Simulation summary

* SiHCl$_3$ on CH$_3$-covered, Si-terminated TaSi$_2$(10$\bar{1}$2) (CH$_3$ coverage 7.9 nm⁻²), surface cell area 1.53 nm²: optB88-vdW//rev-vdW-DF2 (remark: the same calculation in rev-vdW-DF2 missed its lab check on clean surfaces; the surface itself rearranges; the layer has a lower arrangement that the search missed) E$_{ads}$ (negative if bound) -0.49 eV
* amorphous Ti48Al12O40, melt-quenched, atoms at rest: r²SCAN + Kubo-Greenwood on PBEsol geometries (remark: this method missed its lab check on glasses; the true value may be far higher, owing to localization; a learned potential made the glass) ρ$_{res}$ 326 uOhm cm
* H-terminated Ge(111), reaction GaCl3(g) + H* → GaCl2* + HCl(g) (exchange with a surface group; the two bonds swap partners) at a surface Ge atom, 1.25 nm² surface cell: transition-state theory on ωB97M-V//r²SCAN+rVV10 (remark: not checked against measurements) base-10 logarithm of the per-site rate (s⁻¹, per free site) of barrier crossing from the gas at 1 Torr and 300 °C -5.0, base-10 logarithm of the per-site rate (s⁻¹, per free site) of barrier crossing from the gas at 1 Torr and 400 °C -3.9, base-10 logarithm of the per-site rate (s⁻¹, per free site) of barrier crossing from the gas at 1 Torr and 500 °C -3.1, log10 of the rate constant in s⁻¹ from the adsorbed state at 300 °C 0.9, log10 of the rate constant in s⁻¹ from the adsorbed state at 400 °C 2.7, log10 of the rate constant in s⁻¹ from the adsorbed state at 500 °C 4.0
* Si$_3$N$_4$(0001) (β phase, NH$_2$: 6.0 nm⁻², NH: 6.0 nm⁻²), C atom (in a molecule with no bond to the surface; bonded to H, C and 2 Co) of intact adsorbed dicobalt hexacarbonyl tert-butylacetylene, surface coverage 0.67 nm⁻²: PBEsol ΔSCF on r²SCAN+rVV10 geometries (remark: its lab check passed, but had no case like this; less sure, as electrons probably drifted into a level that the hole pulls down) BE(C 1s) relative to E$_{vac}$ of the surface prior to adsorption (single-line experimental calibration) 289.18 eV
* Ru(acac)3* → Ru(CH$_3$C(O)CHC(CH$_2$)O)(acac)2* + H* (acac = acetylacetonate) on Ru(10$\bar{1}$5) with a preadsorbed H layer of 8.9 per nm², 1.69 nm² cell, acac: acetylacetonate: rev-vdW-DF2 (remark: this method missed its lab check on clean surfaces' barriers) activation energy (E$_a$) relative to the adsorbed reactant state 0.18 eV, E$_{TS}$ relative to the gas-phase reactant -3.53 eV, ΔE$_{TS}$ relative to the clean surface (gas-phase reference for both) 1.62 eV
* monoclinic (P21/c) Hf0.5Zr0.5O2 with Ti on 12.5% of the cation sites, clamped to the polar phase's (001) plane at +2% biaxial strain, in its own lowest orientation, one quasi-random Hf14Zr14Ti4O64 cell: r²SCAN+rVV10 (remark: not checked against measurements) total energy difference with respect to the Pca2_1 ferroelectric film -65.9 meV per formula unit
* NaCl (Fm$\bar{3}$m, no. 225), under uniaxial tension along [111], all other stress components relaxed: DFT (r2SCAN) lateral strain ε$_{lat}$ normal to the plane containing the load axis and [1$\bar{1}$0] at 1% longitudinal tensile strain -0.3 %, lateral strain ε$_{lat}$ normal to the plane containing the load axis and [1$\bar{1}$0] at 2.5% longitudinal tensile strain -0.7 %, lateral strain ε$_{lat}$ normal to the plane containing the load axis and [1$\bar{1}$0] at 5% longitudinal tensile strain -1.2 %, lateral strain ε$_{lat}$ normal to the plane containing the load axis and [1$\bar{1}$0] at 7.5% longitudinal tensile strain -1.7 %, lateral strain ε$_{lat}$ normal to the plane containing the load axis and [1$\bar{1}$0] at 10% longitudinal tensile strain -2.2 %, lateral strain ε$_{lat}$ normal to the plane containing the load axis and [1$\bar{1}$0] at 12.5% longitudinal tensile strain -2.6 %
* tin interstitial in amorphous LaAlO$_3$, in the 0 charge state, mean over the most stable site of each cell: PBEsol on r²SCAN geometries (remark: not checked against measurements; a learned potential made the glass) solution energy referenced to bulk Sn 2.21 eV, solution energy with a gas-phase Sn atom as reference -1.36 eV
* α-Al$_2$O$_3$, $\mathrm{F_{O}}$–$\mathrm{Hf_{Al}}$ pair, charge +1, spin 1/2, about C1 symmetry, nucleus: F with 2 Al at 1.77 to 1.96 Å and 1 Hf at 2.10 Å, part of the defect, 2.1 Å from the atom with the most spin: hybrid DFT (HSE06) (remark: in a test radical the isotropic part was over 25% off the all-electron value) principal fluorine-19 hyperfine coupling closest to zero 233 MHz, intermediate-magnitude principal value of the ¹⁹F hyperfine tensor 235 MHz, ¹⁹F principal hyperfine coupling constant (largest in magnitude) 475 MHz, A$_{FC}$^core(¹⁹F) -44.6 MHz
* amorphous In-Zn oxide (In:Zn = 2:1), In atom (bonded to 5 O at 2.13 to 2.22 Å), defect-free, quenched sample 3: r²SCAN with semicore states (remark: such values missed their lab check, which had only other elements; a learned potential made the glass; the sign means little, as η is near 1) ¹¹⁵In NMR quadrupolar coupling parameter C_Q -167 MHz
* InGaZnO$_4$ (amorphous, low density, 5.24 g/cm³), In atom (neighbours O at 2.09, 2.09, 2.15, 2.15 and 2.25 Å; nearest metal Ga at 2.88 Å; 4.61 Å from the defect) at an O vacancy holding one H (charge 0; as H on metal; the missing O was bonded to 2 In and 2 Zn; nearest metals Zn at 1.8 Å, Zn at 2.0 Å, Ga at 3.3 Å, In at 3.3 Å and In at 3.4 Å): DFT (r2SCAN) (remark: a learned potential made the glass; it may ionize in a larger cell; this form is never the stable one in HSE06) s-orbital spin population in the atom's PAW sphere 0.004 electrons, p-electron spin moment of the atom within its PAW sphere 0.000 electrons, d contribution to the atomic spin moment inside the PAW sphere 0.002 electrons
* ZrSi$_2$ (Cmcm, no. 63), $\mathrm{Rh_{Zr}}$ center, rich limits from the elemental reference phases or the onset of spontaneous vacancy formation, neglecting secondary compound phases: optB86b-vdW on r²SCAN geometries (remark: not checked against measurements) solution energy of Rh under Zr-rich conditions, relative to bulk Rh 2.16 eV, solution energy of Rh under Si-rich conditions, relative to bulk Rh 0.15 eV
* bare RuO2(110), ordered monolayer of the carboxylic acid C13H26O2 (R-COOH → RCOO* + H*, R = dodecyl, H* on a surface anion), 2.55 molecules per nm², 1 per cell: BEEF-vdW on rev-vdW-DF2 geometries (remark: not checked against measurements; r2SCAN+rVV10's magnetism here may be an artefact) bare-substrate work function 5.78 eV
* thermal ALD of Ni$_2$Si on the Ni-terminated (100) face of δ-Ni$_2$Si (b axis shortest, c axis longest) with Ni(PF$_3$)$_4$ in the first half-cycle and SiH$_3$Cl in the second, doses: 10 Pa for 2 s then 100 Pa for 10 s, with 5 s purges: a mean-field microkinetic model on rev-vdW-DF2 (worse than guessing on published processes) (remark: this model missed its lab check; growth from the precursor alone may be false; saturation is unsure, as dense layers rebuild the surface; unlimited, CVD-like growth from an endless supply of gas, off the film's composition, with solid Ni12P5 favoured; not yet steady) net Ni GPC at 100 °C 0.42 atoms/nm²
* zinc-blende BAs, $\mathrm{C_{As}}$–$\mathrm{V_{B}}$ pair, charge 0, C3v symmetry, local vibrational mode: the highest of 5, 2-fold degenerate: PBEsol at r²SCAN's lattice (remark: another spin is lower in r2SCAN) harmonic vibrational frequency (64-site supercell, single k-point) 914 cm-1
* Ta$_2$AlC (P6$_3$/mmc, no. 194), $\mathrm{Pt_{i}}$ migration: DFT (r2SCAN) (remark: not checked against measurements) activation energy for migration within the (001) plane 0.64 eV, upper bound on the barrier to 3D long-range migration, E$_m$ 11.20 eV, formation energy of the highest transition state for Pt migration, referenced to bulk Pt 0.43 eV